Calculated properties

| Formula | Symmetry | System | Functional | Result |
|---|---|---|---|---|
| La$_6$CoIn | C2/m, monoclinic | - | DFT (r2SCAN) | interband part of Im ε(ω) at a photon energy of 3 eV 11; interband part of Im ε(ω) at a photon energy of 5 eV 5.9 |
| K$_3$PtIn$_3$O$_8$ | R-3m, rhombohedral | - | DFT (r2SCAN) | number of 5p electrons per indium atom in filled states 0.7; normalized first moment of the occupied In 5p projected density of states about the VBM -3.27 eV; number of 2p electrons per oxygen atom in filled states 5.0; normalized first moment of the occupied O 2p projected density of states about the VBM -2.49 eV |
| Li2AlB5O10 | P21/c | - | DFT (r2SCAN) | number of 3p electrons per aluminum atom in filled states 0.7; normalized first moment of the occupied Al 3p projected density of states about the VBM -3.90 eV; number of 2p electrons per boron atom in filled states 1.1; normalized first moment of the occupied B 2p projected density of states about the VBM -4.63 eV; number of 2p electrons per oxygen atom in filled states 5.0; normalized first moment of the occupied O 2p projected density of states about the VBM -2.80 eV |
| NiNb$_2$O$_6$ (nickel niobate) | P4$_2$/mnm, tetragonal | - | r2SCAN+U | number of 3d electrons per nickel atom in filled states 8.2; normalized first moment of the occupied Ni 3d projected density of states about the VBM -2.45 eV; number of 4d electrons per niobium atom in filled states 2.4; normalized first moment of the occupied Nb 4d projected density of states about the VBM -4.04 eV; number of 2p electrons per oxygen atom in filled states 4.9; normalized first moment of the occupied O 2p projected density of states about the VBM -2.70 eV |
| ZrPdSn | F-43m, cubic | - | DFT (r2SCAN) | number of 5p electrons per tin atom in filled states 3.1; normalized first moment of the occupied Sn 5p projected density of states about the VBM -2.39 eV |
| CrRhIr$_6$ | P4/mmm, tetragonal | - | DFT (r2SCAN) | size of the spin moment per chromium atom with spin-orbit interaction included 2.32 μ_B |
| Y$_3$InS$_6$ | Pnnm, orthorhombic | - | DFT (r2SCAN) | m$_e$* 0.59 m_e |
| CeS$_2$Cl$_5$ | P1, triclinic | - | r2SCAN+rVV10 | energy above hull (E$_{hull}$) 70 meV atom⁻¹; E$_{coh}$ 3.58 eV per atom; ρ$_{calc}$ 2.83 g/cm^3 |
| Hf$_2$TaZn$_6$ | P6/mmm, hexagonal | - | DFT (r2SCAN) | optical absorption per unit volume of a small spherical particle in water between 400 and 700 nm 15 μm²/μm³; optical absorption per unit volume of a small spherical particle in water between 700 and 1350 nm 5.5 μm²/μm³ |
| InRhI$_6$ | C2, monoclinic | - | r2SCAN+rVV10 | m$_e$* 1.40 m_e |
| K$_4$AgZn$_3$F$_{12}$ | Im-3m, cubic | - | DFT (r2SCAN) | ⟨μ$_{spin}$(Ag)⟩ including induced moments 1 μ_B |
| LaSBr (lanthanum sulfide bromide) | P2$_1$/c, monoclinic | - | r2SCAN+rVV10 | volume per atom 29 A^3/atom |
| Nb3S5 | P1 | - | DFT (r2SCAN) | formation energy -1.3 eV per atom |
| Ac$_2$O$_2$Te | I4/mmm, tetragonal | - | DFT (r2SCAN) | Ac-site V$_{zz}$ 22.7 ×10²¹ V/m²; quadrupole asymmetry parameter for actinium 0.00; O-site V$_{zz}$ 0.59 ×10²¹ V/m²; quadrupole asymmetry parameter for oxygen 0.00; O quadrupolar coupling constant C$_Q$ (absolute value) 0.367 MHz; highest O NQR frequency 0.110 MHz |
| PbTaSe2 | P-6m2 | - | DFT (r2SCAN) | real part of the dielectric constant at a wavelength of 633 nm 2.9; absorptive part ε$_2$ of the complex permittivity for 633 nm light 12 |
| RbCePo$_2$ | P6$_3$/mmc, hexagonal | - | r2SCAN+rVV10 | computed smallest valence-to-conduction band separation at the same k-point 1.02 eV; computed electronic band gap E$_g$ with SOC included 0.93 eV |
| MnPtO$_4$ | Cmmm, orthorhombic | - | r2SCAN+U | ρ$_{calc}$ 8.56 g/cm^3 |
| RaMg$_2$OsH$_8$ | P4$_2$/mmc, tetragonal | - | DFT (r2SCAN) | Ra-site V$_{zz}$ -20.9 ×10²¹ V/m²; quadrupole asymmetry parameter for radium 0.10; Mg-site V$_{zz}$ 1.41 ×10²¹ V/m²; quadrupole asymmetry parameter for magnesium 0.32; Mg quadrupolar coupling constant C$_Q$ (absolute value) 6.79 MHz; highest Mg NQR frequency 2.00 MHz |
| TaCoRuSn | F-43m, cubic | - | DFT (r2SCAN) | DOS effective mass m$_d$* of the conduction band 0.55 m_e; effective DOS N$_c$ (T = 300 K) 1e+19 cm^-3; energy difference from the first conduction band to the next with the same spin 0.10 eV; energy offset to the CBM of the other spin channel 0.09 eV; hole effective mass 0.93 m_e; DOS effective mass m*$_{DOS}$ (holes) 4.0 m_e |
| Ba$_2$PuZrO$_6$ | Fm-3m, cubic | - | r2SCAN+U | size of the spin moment per plutonium atom with spin-orbit interaction included 3.37 μ_B |
| Sc$_6$RuZn$_3$ | P2$_1$/m, monoclinic | - | DFT (r2SCAN) | first-neighbor distance r(Sc–Ru) 2.63 Å; first-neighbor distance r(Sc–Zn) 2.74 Å |
| C$_8$H$_8$N$_8$O$_7$ | P-1, triclinic | - | r2SCAN+rVV10 | average volume of carbon atoms by Bader partitioning 8.6 Å^3; average volume of hydrogen atoms by Bader partitioning 4.2 Å^3; average volume of oxygen atoms by Bader partitioning 15.6 Å^3; average volume of nitrogen atoms by Bader partitioning 10.7 Å^3 |
| Sr$_2$AlGeP | P2$_1$/m, monoclinic | - | r2SCAN+rVV10 | volume per atom 28 A^3/atom |
| CsTlSnCl$_4$ | I4mm, tetragonal | Mössbauer hyperfine parameters of 119Sn | r2SCAN+rVV10 | isomer shift at Sn nuclei (CaSnO$_3$ or SnO$_2$ standard) 4.12 mm/s; Mössbauer quadrupole splitting of tin 0.32 mm/s; Sn-site V$_{zz}$ -3.91 ×10²¹ V/m²; quadrupole asymmetry parameter for tin 0.00 |